{"formula": "SrNiZn2Ga", "sg": "Imm2", "xc": "r2SCAN", "worst-axis ρ_0λ [×10⁻¹⁶ Ω m²]": 20.2}
{"formula": "C16H28N2O4", "sg": "P-1", "xc": "r2SCAN+rVV10", "average Bader volume of C [Å³]": 8.7, "average Bader volume of H [Å³]": 6.3, "average Bader volume of O [Å³]": 15.5, "average Bader volume of N [Å³]": 9.7}
{"formula": "Sr2Zr2Sb2OF2", "sg": "I4/mmm", "xc": "HSE06", "size of the largest magnetic moment inside any zirconium atomic sphere [μ_B]": 0.24}
{"formula": "Sr2HfMoO6", "sg": "P21/c", "xc": "HSE06", "size of the largest magnetic moment inside any molybdenum atomic sphere [μ_B]": 1.07}
{"formula": "Na3LiNp2S6", "sg": "C2/m", "xc": "r2SCAN", "Np 6d orbital occupancy per atom": 2.3, "Np 5f orbital occupancy per atom": 3.9, "neptunium 5f band centre (filled states only, valence band top at zero) [eV]": -0.71, "S 3p orbital occupancy per atom": 4.8, "sulfur 3p band centre (filled states only, valence band top at zero) [eV]": -1.94}
{"formula": "Hf13S24 (hafnium sulfide)", "sg": "P-1", "xc": "r2SCAN", "ΔE_f [eV/atom]": -1.78}
{"formula": "Yb2Ga intermetallic", "sg": "Pnma", "xc": "r2SCAN", "bare Drude plasma energy [eV]": 1.58, "smallest principal value of unscreened ħω_p [eV]": 1.34, "energy of the lowest-lying plasmon [eV]": 12.28, "opaque-surface solar absorptance α_sol [%]": 44, "T_vis of a 10 nm film [%]": 24, "width of the hyperbolic frequency range [eV]": 0.00}
{"formula": "KAcTe2 (potassium actinium telluride)", "sg": "R-3m", "xc": "r2SCAN+rVV10 shifted to the HSE06 gap", "long-wavelength index of refraction": 2.34, "electronic contribution to the dielectric constant": 5.48, "real refractive index (589 nm)": 2.54, "long-wavelength refractive-index anisotropy": 0.117, "Δn at 589 nm": 0.175, "photon energy at which the direct absorption coefficient reaches 1 μm⁻¹ [eV]": 2.97}